Simulation summary

WMo3BC3 in P-6m2 | DFT (r2SCAN) | ρ_calc: 10.15 g/cm³ | energy relative to the most stable decomposition products: 169 meV/atom | cohesive energy of the solid: 6.82 eV/atom | density of states at the Fermi level: 0.30 per eV per atom
Sr2NF in R-3m, (10-17) surface | DFT (r2SCAN) | surface energy γ: 0.6 J/m²
CuTaS3 in No. 62, vacant copper site | r2SCAN, against HSE06's band edges | donor level below the CBM: 1.04 eV | acceptor level above the VBM: 0.10 eV | deepest defect level measured from the nearest band edge: 0.10 eV
Sc3Hf3Hg2PbB8N in No. 157 | DFT (r2SCAN) | formation energy: -0.9 eV/atom
Y2Cu5Be2Al3 in No. 59 | DFT (r2SCAN) | average vacancy-set energy: 1.74 eV
Fe2CoAl8 in No. 12 | DFT (r2SCAN) | formation energy: -0.2 eV/atom
α-Gd2S3 | r2SCAN, for its lowest face | surface energy γ: 0.49 J/m² | ionisation potential (IP) of the facet: 6.37 eV
CdAl4As4Te in No. 82 | r2SCAN+rVV10 | modulus of rigidity (G): 34 GPa | E-modulus: 88 GPa